DFT results

When V3MoAl2C2 (space group P3m1) is calculated with PET-OMat-S (machine-learned potential), the bulk modulus is 168 GPa.
We ran DFT (r2SCAN) on Al8Cu3Ti (space group C222) (12 GPa) and found that its density of states within about 0.4 eV of the Fermi level is 0.343 states/eV per atom.
We ran mBJ on CaPdO3 (space group P63/mmc) (at 4 GPa) and found that its hole mass (harmonic mean over directions) is 2.470 m_e.
We ran MS-PBEl on CaB2Se4 (space group Cccm) and found that its energy of formation is -0.69 eV/atom.
We ran CAM-B3LYP on ordered Cd0.25Hg0.25Zn0.5Te (space group Amm2) (46% unlike-species pairs, Cm ordering) and found that its calculated band gap is 3.59 eV.
When C2H3P (space group Cmc21) is calculated with rVV10 (remark: without LO-TO splitting), the top optical phonon is 2956 cm-1.
When unstrained NiMn (L1_0, P4/mmm) is measured, the band gap is 0 eV (a metal, no gap). We ran PBEsol+DMFT on B2 NiMn (space group Pm-3m) (+1% biaxial strain in the (001) plane) and found that its calculated band gap is 0.00 eV.
When Si5S6 (space group C2/m) (+1.6% uniaxial strain along [100]) is calculated with DFT (r2SCAN) (remark: doubtful), the lattice constant b is 10.68 Å, the lattice constant c is 6.290 Å, the mean distance to the nearest neighbour is 2.337 Å, the shortest distance from Si to its first shell of neighbours is 2.322 Å and the longest distance from Si to its first shell of neighbours is 2.847 Å.
We ran rVV10 on C6H4S4 (space group P21/c) (remark: without LO-TO splitting) and found that its top optical phonon is 3140 cm-1.
When ordered Hf0.5Zr0.25Ti0.25N (space group C2/m) is calculated with WC, the density of states within about 0.2 eV of the Fermi level is 0.366 states/eV per atom.
When Sn2SiSSe5 (space group P3m1) is calculated with HISS, the calculated band gap is 1.08 eV.
We ran DFT (PBEsol) on ordered MgMo0.75W0.25N2 (space group Imm2) (-2% (001) biaxial strain) and found that its calculated band gap is 0.61 eV.
We ran DFT (r2SCAN) on Mg2AsN3 (space group Cmc21) (+1.12% shear deformation between [100] and [001]) and found that its median energy of the optical transitions is 8.501 eV, its energy relative to the unstrained cell is 0.428 meV/atom and its shear stress is 0.971 GPa.
When TiMoZrHfO8 (space group P222) (+1.6% strain along the [010] axis, no transverse cell relaxation) is calculated with r2SCAN+D3(BJ), the largest spin moment on one atom is 1.192 μB, the energy relative to the unstrained cell is 3.028 meV/atom and the uniaxial stress, positive in tension is 5.583 GPa.
We ran DFT (LDA) on AlCdAsTe (space group R3m) and found that its elastic Debye temperature is 241.9 K.
When CoMnF6 (space group R-3) is calculated with hybrid DFT (HSE06), the calculated band gap is 2.23 eV.
When ordered In0.6Al0.4P0.6As0.4 (space group R3m) (2 GPa) is calculated with DFT (r2SCAN), the change in volume is -2.620 %.
We ran rSCAN on CsNbO3 (space group P4mm) and found that its calculated smallest direct gap is 2.896 eV.
We ran DFT (r2SCAN) on AlAg2Ca (space group P63/mmc) and found that its density of states within about 0.2 eV of the Fermi level is 0.371 states/eV per atom.
When ReF6 (space group R-3) (2 GPa) is calculated with r2SCAN+D3(BJ), the net moment is 0.14 μB/atom.
When CsCl-type RuTi (-1.5% strain along the [111] axis, no transverse cell relaxation) is calculated with hybrid DFT (HSE06), the density of states within about 0.2 eV of the Fermi level is 0.156 states/eV per atom, the mean Fermi velocity is 9.062 10⁵ m/s, the energy relative to the unstrained cell is 4.703 meV/atom and the uniaxial stress, positive in tension is -6.260 GPa.
When MnC18N5H16O4 (space group P-1) (+1.5% uniaxial strain along [001]) is calculated with mBEEF, the calculated band gap is 1.40 eV.
We ran DFT (r2SCAN) on ordered PbHf0.5Zr0.5O3 (space group Fm-3m) and found that its density is 9.090 g/cm³, its mean distance to the nearest neighbour is 2.240 Å, its lattice constant a is 8.292 Å and its mean distance from the Zr site to its 6 nearest neighbours is 2.080 Å.
When GaHgCsF6 (space group P312) is calculated with hybrid DFT (HSE06), the mean electron mass is 0.75 m_e.
We ran MACE-MPA-0+D3(BJ) (machine-learned potential) on TaBiPb2O6 (space group C2/m) and found that its shear modulus (Hill average) is 38.42 GPa, its Young's modulus (Hill average) is 104.8 GPa, its Poisson's ratio (Hill average) is 0.364, its longitudinal speed of sound in a polycrystal is 4.273 km/s, its transverse speed of sound in a polycrystal is 1.975 km/s and its elastic Debye temperature is 267.5 K.
We ran hybrid DFT (HSE06) on Ga3InBSb5 (space group R3m) and found that its density of states within about 0.2 eV of the Fermi level is 0.023 states/eV per atom.
When Co4Fe3Ge (space group P4/mmm) is calculated with PBEsol+SOC, the net moment is 1.77 μB/atom.
When PdRbCsSi2 (space group P3m1) is calculated with DFT (PBEsol), the elastic constant C13 is 2.64 GPa, the elastic constant C33 is 159.7 GPa, the elastic constant C44 is 1.49 GPa and the Poisson's ratio (Hill average) is 0.318.
When ordered Ga0.2Al0.8As0.2Sb0.8 (space group Imm2) is calculated with optPBE-vdW, the hole mass (harmonic mean over directions) is 0.150 m_e.
We ran DFT (PBEsol) on TiRh7 (space group Fm-3m) and found that its volume is 13.6 Å³/atom.
We ran MACE-MPA-0 (machine-learned potential) on In3LuSr2O8 (space group R-3m) and found that its bulk modulus is 114 GPa.
When V2Ta3CN4 (space group P3m1) is calculated with DFT (PBEsol), the energy of formation is -1.09 eV/atom.